First-principles data

rev-vdW-DF2 predicts that TiSi2C3 (space group Imm2, No. 44) has an energy of formation of 0.21 eV/atom.

As measured, SbSI (phase not stated) has a formation enthalpy of -25.4 kcal/mol (vapour pressure measurement). PBE+D3(BJ) gives antimony sulfide iodide (SbSI) (space group Pnma, No. 62) (input space group Pnma, No. 62) an energy of formation of -0.54 eV/atom.

DFT-LDA predicts that Nb2RuFe (space group P4/mmm, No. 123) has a net moment of 0.33 μB/atom.

TPSS gives ZrNbO4 (space group P-4m2, No. 115) a computed band gap of 0.00 eV.

PET-OMat-S (machine-learned potential) gives Hg4Zn4S7Se (space group P3m1, No. 156) a lowest optical phonon at the zone centre (negative if imaginary) of 19.54 cm⁻¹.

LAK gives double perovskite barium indium niobate a computed band gap of 3.90 eV.

MACE-MPA-0 (machine-learned potential) predicts that HfTiSiGe (space group Pmma, No. 51) (remark: doubtful) has a volume of 16.9 Å³/atom.

DFT (PBEsol) predicts that Li9P2N (space group R-3m, No. 166) (+1.5% equibiaxial strain in (10-10)) (remark: doubtful) has a mean electron mass of 0.38 m_e.

PET-MAD-S 1.6+D3(BJ) (machine-learned potential) gives β-GaSe (space group P63/mmc) (-2.25% biaxial strain in the (0001) plane) a lowest optical phonon at the zone centre (negative if imaginary) of 18.10 cm⁻¹.

DFT (PBE) predicts that In3BN4 (space group Pm) (remark: doubtful: it includes the strain energy of another functional's geometry) has an energy of formation of 0.17 eV/atom.

DFT (PBEsol) predicts that PtIrSi (space group F-43m, No. 216) (lattice fixed to that of PtNiSi) has a mean distance to the nearest neighbour of 2.405 Å and a mean distance from the Ir site to its 8 nearest neighbours of 2.405 Å.

PBE+D3(BJ) gives VW2MoS8 (space group P3m1, No. 156) a density of states within about 0.4 eV of the Fermi level of 0.157 states/eV per atom, a spin polarisation near the Fermi level of -22.48 % and a largest spin moment on one atom of 0.727 μB.

LAK predicts that Ba2BiNbO6 (space group P4/mmm, No. 123) (at a pressure of 6 GPa) has a density of states within about 0.2 eV of the Fermi level of 0.124 states/eV per atom.

rigid-ion Morse (force field) predicts that Mg2ZrO4 (space group Imma, No. 74) (uniaxial strain ε = +3% along [010]) has a volume of 12.1 Å³/atom.

DFT (r2SCAN) gives Ti4CN3 (space group Pm-3m, No. 221) (at a pressure of 2.5 GPa) a computed band gap of 0.00 eV.

PET-OMAD-S (machine-learned potential) gives AlGa3P4 (space group P-43m, No. 215) (-1.5% equibiaxial strain in (001)) an energy relative to the unstrained cell of 3.467 meV/atom and a mean in-plane stress, positive in tension of -1.867 GPa.